DFT results

When a lithium substitutional on titanium (15-fold site) in hexagonal Ti₅Si₃ (site fraction 1/20) is calculated with DFT-PBEsol, the substitution energy is 1.69 eV.

We ran DFT-PBEsol on a cadmium substitutional on palladium (5-fold site) in La₂Pd₃TiGe₄ (space group C222) (site fraction 1/9) and found that its substitution energy is 1.51 eV.

We ran DFT-HSE06 on O substituting for N in Zr4PN2 (space group Cmcm) (1 in 8) and found that its substitution energy is -1.30 eV.

When a chromium substitutional on manganese (site 1 of 5) in Mn₁₄FeCo (space group P4/mmm) (site fraction 1/28) is calculated with DFT-r2SCAN (remark: doubtful: it relaxed to a cell whose proportions differ from the given one's by over 8%), the substitution energy is 0.70 eV.

We ran DFT-PBEsol on Sn substituting for Ga (4-fold site) in Ga4VO8 (space group C2/m) (1 in 8) and found that its substitution energy is 2.39 eV.

We ran DFT-r2SCAN on a selenium substitutional on oxygen (2-fold site) in ordered Rb₁.₅Na₀.₅WO₄ (space group P3̄m1) (site fraction 1/24) and found that its substitution energy is 2.83 eV.

When an iodine substitutional on chlorine (next to 1 Mn) in Rb₂MnCl₄ (space group I4/mmm) (site fraction 1/16) is calculated with DFT-PBEsol, the substitution energy is 0.86 eV.

When Ag substituting for Pd (next to 6 Ca and 3 Sn) in CaPdSn (space group P31m) (1 in 9) is calculated with DFT-PBEsol, the substitution energy is 0.92 eV.

We ran DFT (LDA) on a vanadium substitutional on niobium in LiNbTe₂ (space group P6₃/mmc) (site fraction 1/8) (remark: doubtful: it includes the strain energy of another functional's geometry) and found that its substitution energy is 0.78 eV.

We ran mBEEF on a mercury substitutional on bismuth in GeBi₂Te₄ (space group R3̄m) (site fraction 1/8) (remark: doubtful: it includes the strain energy of another functional's geometry) and found that its substitution energy is 0.74 eV.

When Al substituting for In in rock-salt InP (space group Fm-3m) (1 in 16) is calculated with DFT-PBEsol, the substitution energy is -0.51 eV.

When an iodine substitutional on selenium (site 3 of 4) in Cd₂ZnSSe₂ (space group Pm) (site fraction 1/8) is calculated with PET-OMat-S (machine-learned potential), the substitution energy is 0.81 eV.

When a cobalt substitutional on platinum (next to 4 Pt and 8 W) in WPt (space group Amm2) (site fraction 1/18) is calculated with DFT-HSE06, the substitution energy is 1.79 eV.

We ran DFT-r2SCAN on Zr substituting for Ca in CaWO4 (space group C2/c) (1 in 4) (remark: doubtful) and found that its substitution energy is 2.11 eV.

When a platinum substitutional on iridium (4-fold site) in La₂Ir₃AgSb₄ (space group P4̄m2) (site fraction 1/12) is calculated with MACE-MPA-0 (machine-learned potential), the substitution energy is -0.99 eV.

We ran PET-OMat-S+D3(BJ) (machine-learned potential) on an indium substitutional on gallium (next to 4 As) in Ga₃Al₃P₄As₂ (space group P4̄m2) (site fraction 1/12) and found that its substitution energy is 0.49 eV.